Calculated properties

| Formula | Space group | Functional | Result |
|---|---|---|---|
| CsHg3SbO6 | No. 148 | HSE | calculated E_g^dir 3.37 eV |
| Li3OF | No. 194 | HSE | calculated band gap 6.14 eV |